We ran PBEsol+DMFT on TaVSe5 (P-1) and found that its computed energy band gap is 0.00 eV.
We ran HSE12s on trigonal SnAl₂Fe₃ (P-3m1) and found that its computed energy band gap is 0.00 eV.
We ran rev-vdW-DF2 on monoclinic VTiZrHfS₈ (P2/m) and found that its computed energy band gap is 0.00 eV.
We ran HSE on monoclinic CdGeBr₄ (C2/m) and found that its computed energy band gap is 3.31 eV.
We ran rVV10 on Cl (Pbca) (remark: doubtful: it relaxed to a cell whose proportions differ from the given one's by over 8%) and found that its computed energy band gap is 1.62 eV.
When monoclinic IrNa₄S₄ (C2/m) is calculated with HSE (remark: not the ground state), the computed energy band gap is 0.00 eV.
When orthorhombic GaCoLaSi (Cmcm) is calculated with HSE, the computed energy band gap is 0.00 eV.
When tetragonal ZnRu₂W (P4/mmm) (cell parameters taken from WCo₂Zn) is calculated with PBEsol+SOC, the computed energy band gap is 0.00 eV.
We ran GGA-PBEsol on rhombohedral VSrSb₂ (R-3m) (cell parameters taken from SrZrSb₂) and found that its computed energy band gap is 0.00 eV.
When rhombohedral TaRb₃SeTe₃ (R3m) is calculated with HSE, the computed energy band gap is 2.23 eV.
When C3H20N4O10 (Fmm2) (at 4 GPa) is calculated with rVV10, the computed energy band gap is 4.99 eV.
We ran DFT-LDA on orthorhombic Pt₃Rh (Pmmn) and found that its computed energy band gap is 0.00 eV.
We ran HSE06+D3 on C6H7N3OS (P21/c) (at 4 GPa) and found that its computed energy band gap is 3.10 eV.
When hexagonal NiMn₄C₂As (P-6m2) (+0.8% (11-20) biaxial strain) is calculated with HSE, the computed energy band gap is 0.00 eV.
We ran HSE on trigonal Tl₂PdF₆ (P-3m1) and found that its computed energy band gap is 2.88 eV.
We ran r²SCAN on AlGaNAs (Pmm2) and found that its computed energy band gap is 0.00 eV.
When tetragonal Ga₂Ni₃IrCo₂ (P-4m2) is calculated with HSE, the computed energy band gap is 0.00 eV.
When Zn5HgSe3Te3 (P3m1) (at 0.5 GPa) is calculated with GLLB-SC, the computed energy band gap is 0.80 eV.
We ran HSE on tetragonal CrCs₃O₈ (I-42m) and found that its computed energy band gap is 3.96 eV.
When Cr2NiSn3 (Cmmm) is calculated with r²SCAN, the computed energy band gap is 0.00 eV.
When trigonal Cd₂PbSeTe₂ (P3m1) (under 2 GPa pressure) is calculated with rSCAN, the computed energy band gap is 0.70 eV.
When monoclinic Sn₃GaPt₂Ca₂ (Cm) (under 1.5 GPa pressure) is calculated with HSE, the computed energy band gap is 0.00 eV.
When RbTaI6 (R-3m) is calculated with SCAN, the computed energy band gap is 1.34 eV.
When BaCuZn3 (Pm-3m) (on the lattice of BaPtZn3) is calculated with HSE, the computed energy band gap is 0.00 eV.
When triclinic C₄Br₄S₃ (P-1) (under 2 GPa pressure) is calculated with HSE06+D3, the computed energy band gap is 2.43 eV.
When trigonal TiMo₂WSe₈ (P3m1) (+3.6% [11-20] uniaxial strain) is calculated with r²SCAN, the computed energy band gap is 0.00 eV.
We ran PBEsol+DMFT on rhombohedral CuPrO₃ (R-3c) (under +2.25% shear between [11-20] and [0001]) (remark: 4f levels left out) and found that its computed energy band gap is 0.00 eV.
We ran HSEsol on trigonal MgMoNbC (P-3m1) and found that its computed energy band gap is 0.00 eV.
We ran r²SCAN on tetragonal SnNiRu₂Si₂ (P4/mmm) (cell parameters taken from Ru₂NiGeSi₂) and found that its computed energy band gap is 0.00 eV.
We ran DD-r2SCANH on monoclinic In₂MgSe₂Te₂ (C2) (-1.2% (001) biaxial strain) and found that its computed energy band gap is 2.25 eV.
When ZrO2 (P42/nmc) is calculated with DFT-LDA, the computed energy band gap is 3.96 eV. In the lab, ZrO2 (P42/nmc) shows a band gap of 5.8 eV (tetragonal).
We ran HSE on Ba2VO4 (I4/mmm) (remark: doubtful) and found that its computed energy band gap is 2.22 eV.